{"formula": "LaInF6", "sg": "Fm-3m", "case": "+2% biaxial strain in the (001) plane, other dimensions held", "xc": "r2SCAN", "static dielectric constant κ": 6.1}
{"formula": "HfInSe", "sg": "P4/nmm", "xc": "HSEsol+SOC", "V/N [Å3/atom]": 20.7}
{"formula": "YInOSe2", "sg": "P4/nmm", "xc": "SevenNet-l3i5 (machine-learned potential)", "G_VRH [GPa]": 21.58, "E_VRH [GPa]": 58.44, "Hill-averaged Poisson ratio": 0.354, "polycrystalline longitudinal sound velocity [km/s]": 4.066, "shear sound speed (polycrystalline) [km/s]": 1.933, "Debye temperature from elastic constants [K]": 232.0}
{"formula": "chalcostibite CuSbS2", "case": "-0.5% biaxial strain in the (001) plane", "xc": "PBEsol", "strain energy [meV per atom]": 0.340, "mean biaxial stress (tension positive) [GPa]": -0.546}
{"formula": "TaNb6In", "sg": "Pm-3", "xc": "SOGGA11", "remark": "without LO-TO splitting", "highest Γ-point phonon frequency [cm-1]": 220}
{"formula": "Sr2AgGa", "sg": "Amm2", "xc": "HSE06", "calculated bandgap energy [eV]": 0.00}
{"formula": "InAl4P4As", "sg": "R3m", "xc": "optB86b-vdW", "reciprocal of the direction-averaged inverse hole effective mass [m_e]": 0.342}
{"formula": "Mn2CoAl", "sg": "F-43m", "xc": "HSE06", "calculated bandgap energy [eV]": 0.00}
{"formula": "CaYPt2", "sg": "Amm2", "xc": "PBEsol", "V/N [Å3/atom]": 21.8}
{"formula": "Mg4ZnS5", "sg": "I-4m2", "xc": "PBEsol", "Debye temperature from elastic constants [K]": 344.9}
{"formula": "Zn3CdS4", "sg": "P-43m", "xc": "r2SCAN+D4", "max. Γ phonon freq. (computed cell) [cm-1]": 328.3, "energy relative to the composition-weighted average of ZnS and CdS in their F-43m forms [meV per atom]": 17.08}
{"formula": "Mg2SiO4", "sg": "P-3m1", "case": "+1.2% uniaxial strain along [11-20]", "xc": "HSE06", "calculated direct band gap [eV]": 6.635, "experimental value": "unstrained Mg2SiO4 (forsterite, Pnma): band gap 8.8 eV (298 K, approximate value)"}
{"formula": "zinc-blende HgSe", "sg": "F-43m", "case": "-1% biaxial strain in the (111) plane", "xc": "PET-OMat-S (machine-learned potential)", "strain energy [meV per atom]": 1.530, "mean biaxial stress (tension positive) [GPa]": -0.797}
{"formula": "TaSn3S5Se3", "sg": "Pm", "xc": "rVV10", "near-Fermi-level density of states (DOS, window half-width ≈ 0.4 eV) [states/eV per atom]": 0.204, "G_VRH [GPa]": 17.77, "E_VRH [GPa]": 45.19, "Hill-averaged Poisson ratio": 0.271}
{"formula": "Pt4Ag3", "sg": "I4/mmm", "xc": "EAM (force field)", "G_VRH [GPa]": 48.82, "E_VRH [GPa]": 132.9, "second-order elastic constant C11 [GPa]": 291.2, "second-order elastic constant C12 [GPa]": 120.8, "second-order elastic constant C13 [GPa]": 131.9, "second-order elastic constant C33 [GPa]": 157.8}
{"formula": "Ba3NiO4", "sg": "R-3c", "case": "+2.4% uniaxial strain along [11-20]", "xc": "PBEsol", "frequency of the lowest Γ-point optical mode (negative values denote imaginary frequencies) [cm-1]": 59.01}